Simulation summary

We ran r2SCAN on a Zn atom (neighbours O at 1.96, 1.96, 2.08 and 2.20 Å; H at 1.75 Å; nearest metal Ga at 2.84 Å; 1.75 Å from the defect) at an O vacancy holding two H (charge +1; as two H on metals; the missing O was bonded to 1 Ga and 2 Zn; nearest metals Zn at 1.7 Å, Zn at 2.6 Å, Ga at 3.5 Å, Zn at 3.5 Å and Zn at 3.5 Å) in non-crystalline InGaZnO₄ (remark: a learned potential made the glass; the isotropic part lacks core polarization; this form is never the stable one in HSE06) and found that its contact hyperfine coupling to the Zn-67 nucleus is 30.7 MHz, its principal ⁶⁷Zn HFCC (smallest in magnitude) is 17.2 MHz, its zinc-67 principal hyperfine parameter A of intermediate magnitude is 28.7 MHz and its principal ⁶⁷Zn HFCC (largest in magnitude) is 46.1 MHz.